Computed values

## bilayer of H-MoSeTe (Te-Mo-Se from the bottom) on H-MoSeTe (Se-Mo-Te from the bottom) in AbA CbC stacking, registry given bottom first, anions in caps
HSE06 on r2SCAN+rVV10 geometries results
remark: not checked against measurements
K-point valence band edge referenced to the upper vacuum level: -5.911 eV
layer 1 contribution to the VBM (layers counted from the bottom): 50 %
layer 2 contribution to the VBM (layers counted from the bottom): 50 %
vacuum-aligned CBM at fractional position 0.58 along Γ→K (top-side vacuum reference): -4.211 eV
contribution of layer 1 from the bottom to the conduction band minimum: 50 %
contribution of layer 2 from the bottom to the conduction band minimum: 50 %

## bilayer of GaSe-type GaInS2 (S-Ga-In-S from the bottom) in AbbA BccB stacking, registry given bottom first, anions in caps
rev-vdW-DF2 with spin-orbit coupling results
remark: not checked against measurements
highest valence-band energy minus the top-side vacuum energy, at 0.21 of the way from the Γ point to the K point: -6.535 eV
layer 1 contribution to the VBM (layers counted from the bottom): 30 %
layer 2 contribution to the VBM (layers counted from the bottom): 70 %
E_C(Γ) − E_vac,top: -5.210 eV
contribution of layer 1 from the bottom to the conduction band minimum: 75 %
contribution of layer 2 from the bottom to the conduction band minimum: 25 %

## monolayer HfOF2 in the NbOI2 structure, after relaxation of an initially polar structure
r2SCAN+rVV10 results
remark: not checked against measurements; it has no polar well; another form is lower than the polar one
E_VBM(Γ) − E_vac (top side): -7.061 eV
E_C(Γ) − E_vac,top: -2.861 eV